First-principles data

Q: What does r2SCAN give for TaNi12Ge3 (space group P4/mmm)?
A: The average volume per atom is 11.3 Å³/atom.

Task: estimate the r2SCAN result for DyPdZn (space group P$\bar{6}$2m).
Answer: unscreened plasma frequency 3.80 eV, Fermi-surface rms average of v$_{F}$ 3.87 ×10⁵ m/s, ρλ 14.7 ×10⁻¹⁶ Ω m², lowest free-carrier plasma energy 3.22 eV, maximum Drude plasma frequency 4.77 eV and resistivity scaling figure of merit ρλ for the best axis 9.46 ×10⁻¹⁶ Ω m²

Q: What does r2SCAN+U give for AgCuScCl$_{6}$ (space group C2/c)?
A: The minimum Cu–Cl interatomic distance is 2.32 Å, the minimum Sc–Cl interatomic distance is 2.43 Å and the minimum Ag–Cl interatomic distance is 2.57 Å.

Task: estimate the r2SCAN+rVV10 result for BaBi$_{2}$Se$_{4}$ (space group Cmcm).
Answer: stiffness coefficient c$_{44}$ 14.8 GPa, stiffness coefficient c$_{55}$ 22.1 GPa and stiffness coefficient c$_{66}$ 38.5 GPa

Q: What does r2SCAN give for Li$_{2}$ScPaSe$_{4}$ (space group P2/m)?
A: The mean atoms-in-molecules (AIM) charge on Li is 0.91 e, the mean atoms-in-molecules (AIM) charge on Sc is 1.72 e, the mean atoms-in-molecules (AIM) charge on Pa is 1.90 e and the mean atoms-in-molecules (AIM) charge on Se is -1.36 e.

Task: estimate the r2SCAN result for GdFeC$_{2}$ (space group Amm2).
Answer: stiffness coefficient c$_{44}$ 117 GPa, stiffness coefficient c$_{55}$ 72.4 GPa and stiffness coefficient c$_{66}$ 76.6 GPa

Q: What does r2SCAN+rVV10 give for K$_{4}$RaCl$_{6}$ (space group Cmcm)?
A: The average volume per atom is 31.4 Å³/atom.

Task: estimate the r2SCAN+rVV10 result for C$_{10}$H$_{16}$ClCuN$_{4}$S$_{2}$ (space group C2/c).
Answer: magnitude of e²qQ/h at the S site 36.7 MHz, frequency of the uppermost S NQR line 19.0 MHz, zz component of the Cl electric-field-gradient tensor in its principal axis system 8.09 ×10²¹ V/m², η of the EFG at Cl 0.22, magnitude of e²qQ/h at the Cl site 16.0 MHz and frequency of the uppermost Cl NQR line 8.06 MHz